Crystal  Symmetry  System  Method  Remark  Result
Ni3RhAl4  P4/mmm  -  DFT-r2SCAN  -  ε_2 at 3 eV excluding the intraband (Drude) term 11; ε_2 at 5 eV excluding the intraband (Drude) term 8.1
La2CoSi  Amm2  -  DFT-r2SCAN  -  maximum sphere-projected spin moment 1.28 μ_B
Pd2CuSn  Pmmn  -  DFT-r2SCAN  -  electronic DOS at the Fermi energy 0.39 per eV per atom
Ag3HgBr2F6  C2/m  -  DFT-r2SCAN  -  ΔE_f -1.08 eV per atom
CeAgSn  P6_3mc  -  DFT-r2SCAN  -  ħω_p 0.50 eV; v_F,rms 2.58 ×10⁵ m/s; ρλ 544 ×10⁻¹⁶ Ω m²; minimum unscreened plasma frequency 0.37 eV; maximum plasma frequency 0.56 eV; ρλ product along the best axis 467 ×10⁻¹⁶ Ω m²
TaMo2B4  Immm  -  DFT-r2SCAN  -  abs(C_Q) for Mo 1.73 MHz; highest nuclear quadrupole resonance frequency of molybdenum 0.513 MHz
Cm2Cl5  C2/c  -  DFT-r2SCAN  -  magnitude of the Cm spin magnetic moment with spin-orbit coupling 6.12 μ_B; total spin moment (SOC included) 12.67 μB per formula unit
CoMn2O6  Cmce  -  r2SCAN+U+rVV10  -  ΔE_f -1.44 eV per atom
C2H8AsNO6  P21/c  -  r2SCAN+rVV10  -  mean Bader atomic volume of carbon 6.7 Å^3; mean Bader atomic volume of hydrogen 2.8 Å^3; mean Bader atomic volume of arsenic 8.0 Å^3; mean Bader atomic volume of oxygen 16.9 Å^3; mean Bader atomic volume of nitrogen 12.4 Å^3
Na2PdCl5  Cmcm  -  r2SCAN+rVV10  -  average Bader charge of Na 0.88 e; average Bader charge of Pd 0.92 e; average Bader charge of Cl -0.54 e
RbAgPuCl6  P-31c  -  r2SCAN+U  -  Rb-site V_zz -2.14 ×10²¹ V/m²; Rb-site field-gradient asymmetry parameter 0.20; abs(C_Q) for Rb 6.90 MHz; highest nuclear quadrupole resonance frequency of rubidium 3.47 MHz; Ag-site V_zz 1.21 ×10²¹ V/m²; Ag-site field-gradient asymmetry parameter 0.35
Ta2O3(SO3)2  P21/c  -  DFT-r2SCAN  -  5d orbital population per Ta atom (occupied states) 2.3; DOS-weighted average of E − E_VBM over occupied Ta 5d states -4.61 eV; 3p orbital population per S atom (occupied states) 2.0; DOS-weighted average of E − E_VBM over occupied S 3p states -5.32 eV; 2p orbital population per O atom (occupied states) 4.9; DOS-weighted average of E − E_VBM over occupied O 2p states -3.51 eV
LaZn3Ga4  P4/mmm  -  DFT-r2SCAN  -  average Bader charge of La 1.48 e; average Bader charge of Zn -0.30 e; average Bader charge of Ga -0.14 e
CrTi3Te8  R-3m  -  r2SCAN+rVV10  -  unsigned on-site spin magnetic moment (Cr, w/ SOC) 3.00 μ_B
CaPdZnSn2  I-4m2  -  DFT-r2SCAN  -  mean Bader atomic volume of calcium 15.6 Å^3; mean Bader atomic volume of palladium 23.9 Å^3; mean Bader atomic volume of zinc 17.6 Å^3; mean Bader atomic volume of tin 28.4 Å^3
Ba2Au2Sb  C2/m  -  DFT-HSE06  -  theoretical bandgap energy 0.00 eV
ordered LaGa0.8Al0.2  P4/mmm  -  DFT-r2SCAN  -  ε_2 at 0.5 eV excluding the intraband (Drude) term 4.8; ε_2 at 0.75 eV excluding the intraband (Drude) term 25; ε_2 at 1 eV excluding the intraband (Drude) term 46; ε_2 at 1.25 eV excluding the intraband (Drude) term 54; ε_2 at 1.5 eV excluding the intraband (Drude) term 44; ε_2 at 2 eV excluding the intraband (Drude) term 23
Hf2NiN  Cmcm  -  DFT-r2SCAN  -  mean Bader atomic volume of hafnium 13.0 Å^3; mean Bader atomic volume of nickel 16.5 Å^3; mean Bader atomic volume of nitrogen 12.9 Å^3
ScTi5Fe6  Immm  57Fe Mössbauer spectrum  DFT-r2SCAN  -  mean IS (rel. to alpha-iron) -0.26 mm/s
Tl3Mg2NiF9  P-3m1  -  r2SCAN+U  -  Curie–Weiss temperature -2.1 K
Y2CrN4  P21/m  -  DFT-r2SCAN  -  ΔE_f -1.29 eV per atom
IrAu2Zn6  C2/m  -  DFT-r2SCAN  metallic, and in good metals electrons carry most of the heat  bulk/shear modulus ratio 3.19; longitudinal sound velocity 4.05 km s⁻¹; sound velocity v_T (shear mode) 1.90 km s⁻¹; average acoustic velocity 2.14 km s⁻¹; T_D 261 K; κ_min 0.73 W m⁻¹ K⁻¹
Mn2Al3Si  Fd-3m  -  DFT-r2SCAN  -  first-neighbor distance r(Mn–Si) 2.41 angstrom; first-neighbor distance r(Mn–Al) 2.54 angstrom
NaLaPd2In4  Amm2  -  DFT-r2SCAN  -  5d-projected local density of states at the Fermi level per eV per lanthanum atom 0.57; 4f-projected local density of states at the Fermi level per eV per lanthanum atom 0.077; 4d-projected local density of states at the Fermi level per eV per palladium atom 0.14; 5s-projected local density of states at the Fermi level per eV per indium atom 0.072; 5p-projected local density of states at the Fermi level per eV per indium atom 0.36
YMgGe  Pnma  -  DFT-r2SCAN  -  d ln M/d ln V -0.21; bulk modulus −V(∂P/∂V) 70.5 GPa
C24H30N6O6S2  P-1  -  r2SCAN+rVV10  -  average Bader charge of C 0.11 e; average Bader charge of H 0.23 e; average Bader charge of O -1.41 e; average Bader charge of N -1.33 e; average Bader charge of S 3.38 e
wattersite (Hg5CrO6)  -  -  DFT-HSE06  -  theoretical smallest direct gap 2.18 eV; theoretical band gap in the presence of spin-orbit coupling 1.99 eV
K2ScCrSe4  P2/m  -  r2SCAN+rVV10  -  abs(C_Q) for Cr 2.08 MHz; highest nuclear quadrupole resonance frequency of chromium 1.05 MHz
La3CoSn  Pm-3m  -  DFT-r2SCAN  -  elastic modulus c11 73.0 GPa; elastic modulus c12 42.2 GPa; elastic modulus c44 34.7 GPa
InGa12Al6  R-3m  -  DFT-r2SCAN  -  ΔE_f 0.08 eV per atom
Ac2ZnCoO6  R-3  -  r2SCAN+U  -  unsigned on-site spin magnetic moment (Co, w/ SOC) 1.09 μ_B
Mn2CoInC  P4/mmm  -  DFT-r2SCAN  -  mean Bader atomic volume of manganese 11.1 Å^3; mean Bader atomic volume of cobalt 12.1 Å^3; mean Bader atomic volume of indium 19.3 Å^3; mean Bader atomic volume of carbon 10.1 Å^3